Computed values

At the DFT (r2SCAN) level, an Ag-for-Mn substitution (next to 12 Ni) in tetragonal Mn2CoNi5 [P4/mmm] (substitution level 1/8) shows a substitution energy E_sub of 2.15 eV.
According to MS1, a Zr-for-Hf substitution in rhombohedral Hf2CSn [R-3m] (substitution level 1/14) (remark: doubtful: it includes the strain energy of another functional's geometry) has a substitution energy E_sub of -0.13 eV.
According to MACE-MPA-0 (machine-learned potential), an O-for-N substitution (4-fold site) in orthorhombic Ba5NbN4F2 [Amm2] (substitution level 1/16) has a substitution energy E_sub of -2.96 eV.
According to hybrid DFT (HSE06), a Cl-for-Te substitution (site 7 of 8) in triclinic Cd3Zn5Te8 [P1] (substitution level 1/16) (remark: doubtful: it includes the strain energy of another functional's geometry) has a substitution energy E_sub of 0.86 eV.